Computed values

Y5CS5 (C2/m, no. 12) was studied in HISS, where its density of states N(E) averaged over approximately EF ± 0.4 eV equals 0.176 states/eV per atom.
Within r2SCAN+D3(BJ), vanadium replacing Hf in hafnium triselenide (HfSe3) (P21/m, no. 11) (1 in 8) is found to have a density of states N(E) averaged over approximately EF ± 0.4 eV of 0.176 states/eV per atom, a total spin moment per cell of 0.000 μ_B and a maximum site-projected spin moment of 0.001 μ_B.
A neutral Zn interstitial in SrZn3Ga (I4mm) (25-atom cell) was studied in HSE, where its density of states N(E) averaged over approximately EF ± 0.4 eV equals 0.324 states/eV per atom.
Within rMS-RPBEl, BaPtGaSn2 (I4mm) is found to have a density of states N(E) averaged over approximately EF ± 0.4 eV of 0.368 states/eV per atom.